{"compound": "ScInS3", "space_group": "#36", "method": "r2SCAN+D3(BJ)", "calculated energy gap [eV]": 2.00}
{"compound": "Ba3RaTe4", "space_group": "#221", "method": "HSE06", "calculated energy gap [eV]": 2.38}
{"compound": "Rb4TiVF10", "space_group": "#12", "method": "PBEsol", "calculated energy gap [eV]": 0.00}
{"compound": "Cr2Ta2C3", "space_group": "#12", "method": "HSE06", "calculated energy gap [eV]": 0.00}
{"compound": "LiSeAsS (010) surface", "space_group": "#8", "system": "film 7.9 angstroms in thickness", "method": "HSEsol", "calculated energy gap [eV]": 1.18}
{"compound": "Ti3Nb2C4 (001) surface", "space_group": "#12", "system": "film 19.6 angstroms in thickness", "method": "r2SCAN", "calculated energy gap [eV]": 0.00}
{"compound": "AcOCl", "space_group": "P4/nmm", "system": "(100) surface, 6.3 Å film", "method": "HSE06", "calculated energy gap [eV]": 4.56}
{"compound": "MgHg3S2Te2", "space_group": "#8", "method": "HSE12+SOC", "remark": "doubtful: the k-mesh, or the interpolation on it, may be too coarse", "calculated energy gap [eV]": 0.35}